According to DFT (r2SCAN), an O atom (bonded to 1 Ga and 2 Zn; 3.04 Å from the defect) at an O vacancy (charge 0; the missing O was bonded to 1 In and 2 Ga; nearest metals In at 1.2 Å, Ga at 1.6 Å, Ga at 3.2 Å, Ga at 3.3 Å and Ga at 3.4 Å) in a-InGaZnO (In:Ga:Zn = 1:4:1) (remark: such values missed their lab check; a learned potential made the glass; includes a lasting rearrangement of the glass) has a ¹⁷O quadrupole coupling C_Q (eQV_zz/h) of 6.15 MHz and an asymmetry ηQ of the quadrupole coupling tensor of 0.36.

According to HSE06 on r2SCAN geometries, an O atom (bonded to 1 In and 3 Zn at 1.97 to 2.16 Å) in amorphous In-Zn oxide (In:Zn = 1:2) (defect-free, quenched sample 3) (remark: such values missed their lab check; a learned potential made the glass) has a ¹⁷O quadrupole coupling C_Q (eQV_zz/h) of -1.73 MHz.

According to HSE06 on r2SCAN geometries, an O atom (bonded to 4 In; 3.45 Å from the defect) at an O vacancy with one H 3.1 Å away (charge -1; as H on metal; the missing O was bonded to 3 In; the metals nearest to the vacant site are In at 1.5 Å, In at 2.1 Å, In at 2.4 Å, Zn at 2.4 Å and In at 3.6 Å) in amorphous indium zinc oxide with an atomic In:Zn ratio of 2:1 (remark: such values missed their lab check; a learned potential made the glass; it may ionize in a larger cell; metals trap two of the electrons, and in HSE06 such forms are almost never as stable as charge +1; includes a lasting rearrangement of the glass) has a ¹⁷O quadrupole coupling C_Q (eQV_zz/h) of -1.78 MHz.

According to HSE06 on r2SCAN geometries, an O atom (bonded to 2 Ga and 1 Zn; 3.41 Å from the defect) at an O vacancy (charge +2; the missing O was bonded to 4 Zn; nearest metals Zn at 1.8 Å, Zn at 2.1 Å, Zn at 2.4 Å, Zn at 2.5 Å and Ga at 3.0 Å) in amorphous gallium zinc oxide with an atomic Ga:Zn ratio of 1:1 (remark: such values missed their lab check; a learned potential made the glass) has a ¹⁷O quadrupole coupling C_Q (eQV_zz/h) of 5.51 MHz.

At the DFT (r2SCAN) level, an O atom (bonded to 1 In, 1 Ga and 1 Zn; 3.83 Å from the defect) at an O vacancy holding two H (charge +2; as one H on metal and a hydroxyl; the missing O was bonded to 2 In and 1 Ga; nearest metals Ga at 1.7 Å, In at 2.3 Å, In at 2.9 Å, In at 3.3 Å and Zn at 3.4 Å) in a-InGaZnO (In:Ga:Zn = 3:1:1) (remark: such values missed their lab check; a learned potential made the glass; includes a lasting rearrangement of the glass) shows a ¹⁷O quadrupole coupling C_Q (eQV_zz/h) of 5.23 MHz and an asymmetry ηQ of the quadrupole coupling tensor of 0.66.

According to DFT (r2SCAN), an O atom (bonded to 2 Ga and 1 Zn at 1.85 to 2.00 Å) (the higher in coupling of 2 such) in amorphous Ga-Zn oxide (Ga:Zn = 5:1) (defect-free, quenched sample 7) (remark: such values missed their lab check; a learned potential made the glass) has a ¹⁷O quadrupole coupling C_Q (eQV_zz/h) of 5.45 MHz and an asymmetry ηQ of the quadrupole coupling tensor of 0.49.

At the DFT (r2SCAN) level, an O atom (bonded to 2 Ga and 2 Zn; 2.99 Å from the defect) at an O vacancy holding one H (charge -1; as H on metal; the missing O was bonded to 2 Ga and 2 Zn; nearest metals Zn at 1.8 Å, Zn at 2.2 Å, Ga at 2.7 Å, Ga at 3.1 Å and Ga at 3.4 Å) in a-InGaZnO (In:Ga:Zn = 1:3:6) (remark: such values missed their lab check; a learned potential made the glass; it may ionize in a larger cell; metals trap two of the electrons, and in HSE06 such forms are almost never as stable as charge +1) shows a ¹⁷O quadrupole coupling C_Q (eQV_zz/h) of -2.67 MHz and an asymmetry ηQ of the quadrupole coupling tensor of 0.33.

According to HSE06 on r2SCAN geometries, an O atom (bonded to 2 In and 2 Zn; 2.75 Å from the defect) at interstitial H (charge -1; as H on metal; nearest metals Zn at 1.8 Å, In at 1.9 Å, In at 2.9 Å, In at 3.3 Å and In at 3.4 Å) in a-InGaZnO (In:Ga:Zn = 10:1:1) (remark: such values missed their lab check; a learned potential made the glass; the structure isn't a minimum in HSE06; usually not the lowest form at this charge) has a ¹⁷O quadrupole coupling C_Q (eQV_zz/h) of 2.73 MHz.

According to HSE06 on r2SCAN geometries, an O atom (bonded to 2 In and 1 Zn; 3.59 Å from the defect) at an O vacancy with one H 2.5 Å away (charge -1; as H on metal; the missing O was bonded to 2 In and 2 Zn; the metals nearest to the vacant site are In at 1.7 Å, Zn at 1.8 Å, In at 2.1 Å, Zn at 2.3 Å and Ga at 3.4 Å) in a-InGaZnO4 at a low density of 5.24 g/cm³ (remark: such values missed their lab check; a learned potential made the glass; it may ionize in a larger cell; metals trap two of the electrons, and in HSE06 such forms are almost never as stable as charge +1) has a ¹⁷O quadrupole coupling C_Q (eQV_zz/h) of 5.08 MHz.

According to DFT (r2SCAN), an O atom (bonded to 2 In and 1 Ga; 2.93 Å from the defect) at an O vacancy holding one H (charge -1; as H on metal; the missing O was bonded to 2 In and 2 Ga; nearest metals In at 1.9 Å, Ga at 1.9 Å, Ga at 2.1 Å, In at 2.6 Å and Ga at 3.5 Å) in amorphous indium gallium oxide with an atomic In:Ga ratio of 2:1 (remark: such values missed their lab check; a learned potential made the glass; metals trap two of the electrons, and in HSE06 such forms are almost never as stable as charge +1) has a ¹⁷O quadrupole coupling C_Q (eQV_zz/h) of 4.72 MHz and an asymmetry ηQ of the quadrupole coupling tensor of 0.18.

At the HSE06 on r2SCAN geometries level, an O atom (bonded to 2 In and 2 Zn at 1.95 to 2.31 Å) in amorphous In-Ga-Zn oxide (In:Ga:Zn = 5:1:6) (defect-free, quenched sample 6) (remark: such values missed their lab check; a learned potential made the glass) shows a ¹⁷O quadrupole coupling C_Q (eQV_zz/h) of -3.10 MHz.

According to DFT (r2SCAN), an O atom (bonded to 2 In and 1 Ga; 2.74 Å from the defect) at interstitial H (charge +1; as a hydroxyl; nearest metals Ga at 2.4 Å, Ga at 2.4 Å, In at 2.8 Å, In at 2.9 Å and Ga at 3.0 Å) in amorphous indium gallium oxide with an atomic In:Ga ratio of 1:1 (remark: such values missed their lab check; a learned potential made the glass; includes a lasting rearrangement of the glass) has a ¹⁷O quadrupole coupling C_Q (eQV_zz/h) of 6.36 MHz and an asymmetry ηQ of the quadrupole coupling tensor of 0.31.

At the LAK on r2SCAN geometries level, an O atom (bonded to 2 In and 1 Ga; 3.47 Å from the defect) at an O vacancy holding one H (charge +1; as H on metal; the missing O was bonded to 2 In and 2 Ga; nearest metals Ga at 1.9 Å, Ga at 2.2 Å, In at 2.4 Å, In at 2.4 Å and Zn at 3.5 Å) in a-InGaZnO (In:Ga:Zn = 2:3:1) (remark: such values missed their lab check; a learned potential made the glass) shows a ¹⁷O quadrupole coupling C_Q (eQV_zz/h) of 5.92 MHz.

At the HSE06 on r2SCAN geometries level, an O atom (bonded to 2 Ga and 1 Zn; 2.72 Å from the defect) at an O vacancy with one H 2.1 Å away (charge +1; as H on metal; the missing O was bonded to 3 Ga; the metals nearest to the vacant site are Ga at 1.9 Å, Ga at 2.2 Å, Ga at 2.4 Å, Zn at 2.6 Å and Zn at 2.7 Å) in amorphous gallium zinc oxide with an atomic Ga:Zn ratio of 1:2 (remark: such values missed their lab check; a learned potential made the glass; the sign means little, as η is near 1) shows a ¹⁷O quadrupole coupling C_Q (eQV_zz/h) of 5.67 MHz.

At the DFT (r2SCAN) level, an O atom (bonded to 1 In and 3 Zn at 1.95 to 2.21 Å) in amorphous indium zinc oxide with an atomic In:Zn ratio of 1:5 (defect-free, quenched sample 4) (remark: such values missed their lab check; a learned potential made the glass) shows a ¹⁷O quadrupole coupling C_Q (eQV_zz/h) of 2.78 MHz and an asymmetry ηQ of the quadrupole coupling tensor of 0.22.

According to DFT (r2SCAN), an O atom (bonded to 2 Ga and 1 Zn; 2.87 Å from the defect) at an O vacancy (charge 0; the missing O was bonded to 2 Ga and 1 Zn; nearest metals Ga at 1.5 Å, Ga at 1.5 Å, Zn at 2.3 Å, Ga at 2.9 Å and Ga at 3.3 Å) in amorphous gallium zinc oxide with an atomic Ga:Zn ratio of 2:1 (remark: such values missed their lab check; a learned potential made the glass) has a ¹⁷O quadrupole coupling C_Q (eQV_zz/h) of 5.17 MHz and an asymmetry ηQ of the quadrupole coupling tensor of 0.07.